a-SiO2-La2O3-TiO2-B2O3 (molar ratio 67.1:9.2:17.3:6.4); r2SCAN+rVV10 (remark: a learned potential made the glass); electronic contribution to the dielectric constant 2.81; zero-frequency dielectric constant 8.08
a-SiO2-Na2O-CaO (molar ratio 87.2:6.4:6.4); r2SCAN+rVV10 (remark: a learned potential made the glass); electronic contribution to the dielectric constant 2.24; zero-frequency dielectric constant 4.89
amorphous Sn51Al30Ga19 oxide; r2SCAN+rVV10 (remark: a learned potential made the glass); electronic contribution to the dielectric constant 3.79; zero-frequency dielectric constant 13.6
amorphous Ta94Hf6 oxide; r2SCAN+rVV10 (remark: a learned potential made the glass); electronic contribution to the dielectric constant 4.28; zero-frequency dielectric constant 19.1
a-Si0.84Al0.16O0.61N0.87; r2SCAN+rVV10 (remark: a learned potential made the glass); electronic contribution to the dielectric constant 3.38; zero-frequency dielectric constant 7.29
amorphous Si46Ge29Al13B12 oxide; r2SCAN+rVV10 (remark: a learned potential made the glass); electronic contribution to the dielectric constant 2.38; zero-frequency dielectric constant 5.02
amorphous Ti47Zn34Nb19 oxide; r2SCAN+rVV10 (remark: a learned potential made the glass); electronic contribution to the dielectric constant 5.01; zero-frequency dielectric constant 26.8
a-SiO2-B2O3-GeO2 (molar ratio 61.4:20.5:18.1); r2SCAN+rVV10 (remark: a learned potential made the glass; the cells have voids); electronic contribution to the dielectric constant 2.18; zero-frequency dielectric constant 3.80
a-Ge45Se39Te16; r2SCAN+rVV10 (remark: a learned potential made the glass); electronic contribution to the dielectric constant 12.4; zero-frequency dielectric constant 23.8
a-HfO2-La2O3-ZrO2 (molar ratio 65.4:23.5:11.1); r2SCAN+rVV10 (remark: a learned potential made the glass); electronic contribution to the dielectric constant 4.29; zero-frequency dielectric constant 23.8
a-Si0.44N0.23H0.33 (density 2.417 g/cm³); r2SCAN+rVV10 (remark: a learned potential made the glass); electronic contribution to the dielectric constant 8.05; zero-frequency dielectric constant 11.9
a-B2O3-CaO (molar ratio 52.7:47.3); r2SCAN+rVV10 (remark: a learned potential made the glass); electronic contribution to the dielectric constant 2.62; zero-frequency dielectric constant 7.34
amorphous Zr87Ti13 oxide; r2SCAN+rVV10 (remark: a learned potential made the glass); electronic contribution to the dielectric constant 4.95; zero-frequency dielectric constant 26.4
a-ZnO-GeO2-WO3-Al2O3 (molar ratio 51.3:25.6:20.5:2.6); r2SCAN+rVV10 (remark: a learned potential made the glass); electronic contribution to the dielectric constant 3.44; zero-frequency dielectric constant 10.9
a-Se58.6As25.7Pb11.4Ge4.3; r2SCAN+rVV10 (remark: a learned potential made the glass); electronic contribution to the dielectric constant 9.71; zero-frequency dielectric constant 21.6
a-Si0.56Mg0.44O0.65N0.6; r2SCAN+rVV10 (remark: a learned potential made the glass); electronic contribution to the dielectric constant 3.24; zero-frequency dielectric constant 9.13
a-Ta2O5-ZrO2-Nb2O5 (molar ratio 58.5:37.4:4.1); r2SCAN+rVV10 (remark: a learned potential made the glass); electronic contribution to the dielectric constant 4.31; zero-frequency dielectric constant 19.3
a-Nb2O5-TiO2-Ta2O5 (molar ratio 41.6:54:4.4); r2SCAN+rVV10 (remark: a learned potential made the glass); electronic contribution to the dielectric constant 5.07; zero-frequency dielectric constant 32.4
a-Ta2O5-BaO-TiO2-WO3 (molar ratio 35.1:25.7:23:16.2); r2SCAN+rVV10 (remark: a learned potential made the glass); electronic contribution to the dielectric constant 3.98; zero-frequency dielectric constant 17.7
amorphous Ta40Al31Hf29 oxide; r2SCAN+rVV10 (remark: a learned potential made the glass); electronic contribution to the dielectric constant 3.90; zero-frequency dielectric constant 14.7
a-Si0.77Y0.23O1.44N0.3; r2SCAN+rVV10 (remark: a learned potential made the glass); electronic contribution to the dielectric constant 2.91; zero-frequency dielectric constant 8.15
a-In2O3-SnO2 (27.6 mol% SnO2, balance In2O3); r2SCAN+rVV10 (remark: a learned potential made the glass); electronic contribution to the dielectric constant 4.52; zero-frequency dielectric constant 15.3
a-N46Si54 (density 2.725 g/cm³); r2SCAN+rVV10 (remark: a learned potential made the glass); electronic contribution to the dielectric constant 6.89; zero-frequency dielectric constant 11.0
a-Ta2O5-Y2O3-ZrO2 (molar ratio 46.2:24.8:29.1); r2SCAN+rVV10 (remark: a learned potential made the glass); electronic contribution to the dielectric constant 4.35; zero-frequency dielectric constant 20.5
a-Al2O3-ZrO2-SiO2 (molar ratio 53.8:36.9:9.2); r2SCAN+rVV10 (remark: a learned potential made the glass); electronic contribution to the dielectric constant 3.29; zero-frequency dielectric constant 11.6
a-Hf0.51Al0.49O0.99N0.51; r2SCAN+rVV10 (remark: a learned potential made the glass); electronic contribution to the dielectric constant 4.51; zero-frequency dielectric constant 17.6
a-SiO2-K2O-TiO2 (molar ratio 86.6:7:6.4); r2SCAN+rVV10 (remark: a learned potential made the glass; the cells have voids); electronic contribution to the dielectric constant 2.27; zero-frequency dielectric constant 5.22
amorphous SrTiO3; r2SCAN+rVV10 (remark: a learned potential made the glass); electronic contribution to the dielectric constant 3.76; zero-frequency dielectric constant 14.8
a-ZnO-GeO2-TeO2 (molar ratio 18:5:77); r2SCAN+rVV10 (remark: a learned potential made the glass); electronic contribution to the dielectric constant 4.38; zero-frequency dielectric constant 20.3
a-Te50As26Se24; r2SCAN+rVV10 (remark: a learned potential made the glass); electronic contribution to the dielectric constant 14.2; zero-frequency dielectric constant 25.5
amorphous As27Ge21Si18Se34; r2SCAN+rVV10 (remark: a learned potential made the glass); electronic contribution to the dielectric constant 10.5; zero-frequency dielectric constant 15.6
a-Se40Ge32As28; r2SCAN+rVV10 (remark: a learned potential made the glass); electronic contribution to the dielectric constant 10.2; zero-frequency dielectric constant 15.1